Calculated properties

Lu<sub>3</sub>ScN<sub>2</sub>O<sub>3</sub> (Cm, #8) by DFT (PBEsol) -> average volume per atom 14 Å3/atom
Pd<sub>2</sub>Cl<sub>5</sub>F<sub>3</sub> (Cm, #8), -1.2% biaxial strain in the (001) plane by r2SCAN meta-GGA -> energy difference ΔE with respect to the unstrained lattice 1.313 meV atom⁻¹, average in-plane stress (tensile positive) -0.909 GPa
nickel silicide (NiSi<sub>2</sub>) (Fm-3m, #225), +2% biaxial strain in the (001) plane by MS-PBEl -> basal-plane ρλ 12.51 10⁻¹⁶ Ω m², bulk resistivity × MFP, c direction 14.74 10⁻¹⁶ Ω m²
ordered In<sub>0.75</sub>Al<sub>0.25</sub>P<sub>0.5</sub>As<sub>0.5</sub> (P3m1, #156), -3% uniaxial strain along [1-100] by r2SCAN meta-GGA (remark: without LO-TO splitting) -> ω<sub>max</sub>(Γ) 382 cm^-1
calcium yttrium copper sulfide (CaYCuS<sub>3</sub>) (C2/m, #12) by SG4 -> electron effective mass m* 0.36 m_e
NbCuZn2 (P4/mmm) by HSE06 hybrid DFT (remark: without LO-TO splitting) -> ω<sub>max</sub>(Γ) 222 cm^-1
LuFe2Si2 (I4/mmm) by r2SCAN meta-GGA -> lowest ω<sub>opt</sub>(Γ) (< 0 if imaginary) 119.5 cm^-1
intermetallic TiNi<sub>5</sub> (Cmmm, #65) by r²SCAN+rVV10 -> heat of formation -0.3 eV per atom